Simulation summary

Crystal & System & Functional & Remark & Result \\
\hline
α-cristobalite SiO2(101) with 4.9 single silanols per nm² & reaction O-H* + SiCl4 + MeNH2 → O-SiCl3* + MeNH2·HCl (first ligand exchange), 1.63 nm² cell & HSE06-D3(BJ)//r2SCAN+rVV10 with a CCSD(T) cluster correction & r2SCAN+rVV10 missed its lab check on barriers & reaction barrier with respect to the adsorbed initial state 0.59 eV; energy of the activated complex with the isolated reactants taken as zero -0.79 eV; reverse energy barrier from the product state before desorption 1.76 eV; overall ΔE‡ including the desorption step (greatest rise from any state to any that follows it) 1.63 eV \\
(2×1) Si$_{0.5}$Ge$_{0.5}$(100) with one hydrogen atom chemisorbed on each atom of the surface dimers & etch step (*Ge)2(*GeH)Si(OH) + H2O(g) → (*Ge)2Si(OH)2 + *GeH2 (H2O breaking the Si-Ge dimer bond), Si site with initial bond lengths Si-O 1.66 Å and Si-Ge 2.39, 2.39, 2.46 Å, breaking the 2.46 Å bond, 1.22 nm² cell & rev-vdW-DF2//r2SCAN+rVV10 & r2SCAN+rVV10 missed its lab check on barriers; one random arrangement of the alloy & activation energy E$_a$ with respect to the adsorbed reactant state 1.19 eV \\
Ta(110) surface, no adsorbates or surface termination groups & reaction WCl4* → WCl3* + Cl* (further dissociation; following WCl5 → WCl4* + Cl*; the grafted W is bonded to four Ta of the surface), slab model with a 1.23 nm² lateral cell & r2SCAN+rVV10 & not checked against measurements; the starting surface has a lower form & activation energy E$_a$ 0.01 eV \\
hydroxylated wurtzite ZnO(10-10), with 3.0 terminal OH, 3.0 bridging OH and 3.0 H2O per nm² & etch step *Zn + *OH + HF(g) + HF(g) → *Zn-F + HF(g) + H2O(g) (HF turning OH into H2O, with a second HF as the proton's relay), simulation box with 1.34 nm² in-plane area & r2SCAN+rVV10 & not checked against measurements; a barrierless path may exist; a higher saddle may lie on the way; the saddle covers only a later part of the step & reaction barrier relative to the initial structure of the pathway 0.18 eV; transition-state energy minus the sum of the isolated reactant energies -1.53 eV; effective activation energy E$_a$,eff (largest rise from any state to any subsequent state, desorption included) 1.38 eV \\